crystal, space group, functional, average DOS within approximately ±0.2 eV of the Fermi level [states/eV per atom], average Fermi velocity [10⁵ m/s]
intermetallic HfAlIr₂, "Fm3̄m, No. 225", DFT-r2SCAN, 0.868, 3.374